O/TiN(111) (1 ML in bulk-continuation N sites, 1/3 of the O present as OH), C atom (in C12H35HfN4; bonded to 3 H and C; one of 4 alike) of reacted Hf(NEtMe)4 (turned into C12H35HfN4 (with H3 from the slab, on O)), adsorbate coverage of 0.62 per nm² by r²SCAN+rVV10 (remark: an idealized termination; other products may be lower) -> carbon–hydrogen bond length 1.09 Å, bond distance R(C–C) 1.51 Å, height relative to the topmost heavy atom of the surface before adsorption 3.0 Å
HfO₂(001) (monoclinic, clean surface), C atom (in C3H7O; bonded to 3 H and C; one of 2 alike) of reacted iPrOH (split into C3H7O (on Hf) and H (on O)), adsorbate coverage of 0.95 per nm² by r²SCAN+rVV10 (remark: the surface is metastable, as it has a lower form; other products may be lower) -> carbon–hydrogen bond length 1.09 Å, bond distance R(C–C) 1.52 Å, height relative to the topmost heavy atom of the surface before adsorption 2.6 Å
p(2×2) asymmetric-dimer phase of clean Si₀.₅Ge₀.₅(100), C atom (bonded to 3 H and Si; one of 2 alike) of intact adsorbed SiMe2(NMe2)2, adsorbate coverage of 0.82 per nm² by r²SCAN+rVV10 (remark: one random arrangement of the alloy; at best metastable, as a reacted form is lower) -> carbon–hydrogen bond length 1.09 Å, carbon–silicon bond length 1.85 Å, height relative to the topmost heavy atom of the surface before adsorption 1.7 Å
clean AlN(10-10) slab, C atom (in C12H10Co2O6; bonded to H, 2 C and 2 Co) of reacted dicobalt hexacarbonyl tert-butylacetylene (rearranged), adsorbate coverage of 0.59 per nm² by r²SCAN+rVV10 (remark: other products may be lower) -> carbon–hydrogen bond length 1.09 Å, shortest C-C bond distance 1.43 Å, maximum bond distance r_max(C–C) 1.46 Å, d_min(C–Co) 2.09 Å, longest C–Co bond 2.14 Å, height relative to the topmost heavy atom of the surface before adsorption 3.8 Å